{"compound": "Hf3Zr2C2N3", "space_group": "I4mm", "system": "(110) surface, 6.8 Å film", "method": "r2SCAN", "calculated band gap [eV]": 0.00}
{"compound": "tetragonal Co8Au(001) surface", "space_group": "I4/mmm, #139", "system": "7.1 Å thick film", "method": "r2SCAN", "magnetic moment per atom [μB/atom]": 1.69}
{"compound": "monoclinic Ba2SrWO6(010) surface", "space_group": "C2/m, #12", "system": "9.0 Å thick film", "method": "WC", "remark": "doubtful: it includes the strain energy of another functional's geometry", "γ_surf [J/m^2]": 1.02}
{"compound": "orthorhombic Ca2HfO4(100) surface", "space_group": "Pbam, #55", "system": "11.4 Å thick film", "method": "mTASK", "E_vac − E_CBM [eV]": 0.65}
{"compound": "Hg5S3Se2", "space_group": "C2", "system": "(100) surface, 14.2 Å film", "method": "PBEsol", "γ_surf [J/m^2]": 0.32}
{"compound": "monoclinic ordered Mg0.4Zn0.6S0.8Se0.2", "space_group": "Cm, #8", "system": "v_{S}^0 (site 4 of 4), periodic cell with 30 atoms", "method": "RS-DDH", "calculated maximum gap around the Fermi energy [eV]": 3.123, "calculated ε(lowest unoccupied) − ε(highest occupied) [eV]": 3.123}
{"compound": "hexagonal Zr5AgSn3", "space_group": "P6_3/mcm, #193", "system": "Cd_{Ag}, 1/4 substitution", "method": "PBEsol", "substitution energy [eV]": -0.05}
{"compound": "rhombohedral Ga4Al3P3As4", "space_group": "R3m, #160", "system": "P_{i}^0, pure-element reservoirs, 42-atom supercell", "method": "PBEsol", "remark": "doubtful: it relaxed to a cell whose proportions differ from the given one's by over 8%", "formation enthalpy [eV]": 2.67}
{"compound": "orthorhombic TiW(110) surface", "space_group": "Cmme, #67", "system": "3.9 Å thick film", "method": "PET-OMAD-S (machine-learned potential)", "γ_surf [J/m^2]": 2.72}
{"compound": "tetragonal Y2Ti2O5S2 (YTOS)", "space_group": "I4/mmm, #139", "system": "(101) surface, 11.1 Å thick film", "method": "EV93", "calculated minimum direct energy gap [eV]": 1.292, "measured": "bulk Y2Ti2O5S2 (I4/mmm): band gap 1.9 eV"}
{"compound": "rhombohedral CdAlSbSe(11-20) surface", "space_group": "R3m, #160", "system": "19.5 Å thick film", "method": "mBEEF", "calculated band gap [eV]": 1.40}
{"compound": "trigonal SrIr2O6", "space_group": "P-31m, #162", "method": "HSE06", "average DOS within approximately ±0.4 eV of the Fermi level [states/eV per atom]": 0.151, "spin polarization ratio near the Fermi energy [%]": -98.82, "highest spin moment of any atom [μ_B]": 1.102}
{"compound": "tetragonal Mg2Rh", "space_group": "I4/mmm, #139", "system": "v_{Rh}^0, supercell of 27 atoms, under magnesium-rich conditions", "method": "HSE06", "remark": "doubtful: it includes the strain energy of another functional's geometry", "formation enthalpy [eV]": 0.54}
{"compound": "trigonal ScCuGe", "space_group": "P31m, #157", "system": "Sn_{Ge} (next to 3 Cu and 6 Sc), 1/9 substitution", "method": "PET-OMat-S (machine-learned potential)", "substitution energy [eV]": 0.85}
{"compound": "rhombohedral Nb7Ir6(10-11) surface", "space_group": "R-3m, #166", "system": "8.9 Å thick film", "method": "r2SCAN", "mean nearest-neighbour distance [Å]": 2.632, "film thickness (nucleus to nucleus) [Å]": 8.227, "minimum atomic pair distance r_min [Å]": 2.554}
{"compound": "Cu2STe", "space_group": "P4mm", "system": "Br substituting for S, 12.5% Br", "method": "LDA", "average DOS within approximately ±0.4 eV of the Fermi level [states/eV per atom]": 0.560}
{"compound": "PbCdSn2Se4", "space_group": "Pmmm", "method": "PBEsol", "K_0 [GPa]": 58}
{"compound": "Au5GaSn4", "space_group": "P1", "system": "neutral Sn-on-Au antisite (site 5 of 5), 30-atom cell", "method": "optB88-vdW", "average DOS within approximately ±0.4 eV of the Fermi level [states/eV per atom]": 0.395}
{"compound": "tetragonal ZrNi5Al4(110) surface", "space_group": "P4/mmm, #123", "system": "4.1 Å thick film", "method": "r²SCAN+rVV10", "workfunction [eV]": 4.50}
{"compound": "W2S3Te", "space_group": "Cm", "method": "HSE06+D3(BJ)", "remark": "doubtful: it includes the strain energy of another functional's geometry", "formation enthalpy [eV atom⁻¹]": -0.75}
{"compound": "tetragonal TbAu2Si2", "space_group": "I4/mmm, #139", "method": "PBEsol", "unit cell dimension a [Å]": 4.239, "length of lattice vector c [Å]": 10.07, "measured": "a = 4.23, c = 10.16 Å (ThCr2Si2 type, X-ray powder diffraction)"}
{"compound": "V6SiC3", "space_group": "P21/m", "method": "OFR2", "average DOS within approximately ±0.4 eV of the Fermi level [states/eV per atom]": 0.610}
{"compound": "rhombohedral Cd2HgO3", "space_group": "R-3m, #166", "method": "HISS+SOC", "calculated minimum direct energy gap [eV]": 2.404}
{"compound": "orthorhombic BaHfS3 (barium hafnium sulfide)", "space_group": "Pnma, #62", "method": "PET-OMat-S (machine-learned potential)", "V/N [Å3/atom]": 24.9}
{"compound": "tetragonal Zr2Ni2Sn(100) surface", "space_group": "P4_2/mnm, #136", "system": "3.5 Å thick film", "method": "HSEsol", "workfunction [eV]": 3.77}
{"compound": "monoclinic ordered Cs0.5K0.5PtO2", "space_group": "Pm, #6", "system": "Sr_{Cs}, 1/4 substitution", "method": "PBEsol", "remark": "doubtful: it relaxed to a cell whose proportions differ from the given one's by over 8%", "average DOS within approximately ±0.4 eV of the Fermi level [states/eV per atom]": 0.522}
{"compound": "tetragonal Pd2AgSn", "space_group": "P4/mmm, #123", "system": "Pt_{Pd} (next to 8 Pd and 4 Sn), 1/16 substitution", "method": "r2SCAN", "average DOS within approximately ±0.4 eV of the Fermi level [states/eV per atom]": 0.466}
{"compound": "cubic Ir6Al2B(111) surface", "space_group": "Fm-3m, #225", "system": "18.1 Å thick film", "method": "HSE06", "remark": "doubtful: it includes the strain energy of another functional's geometry", "γ_surf [J/m^2]": 2.52}
{"compound": "orthorhombic ordered AlAs0.2Sb0.8(100) surface", "space_group": "Imm2, #44", "system": "6.4 Å thick film", "method": "HSE12s+SOC", "calculated band gap [eV]": 0.53}
{"compound": "tetragonal Ta2WO6(001) surface", "space_group": "P4_2/mnm, #136", "system": "12.7 Å thick film", "method": "PBEsol", "workfunction [eV]": 3.56}
{"compound": "tetragonal FrTl2Cl3", "space_group": "I4/mmm, #139", "system": "v_{Cl}^0 (next to 1 Fr and 5 Tl), periodic cell with 30 atoms", "method": "DD-PBE0", "calculated maximum gap around the Fermi energy [eV]": 3.092, "calculated ε(lowest unoccupied) − ε(highest occupied) [eV]": 1.686, "total spin magnetic moment of the cell [μ_B]": 1, "highest spin moment of any atom [μ_B]": 0.233}
{"compound": "monoclinic Sr2In3", "space_group": "C2/m, #12", "method": "MS-PBEl", "average DOS within approximately ±0.4 eV of the Fermi level [states/eV per atom]": 0.707}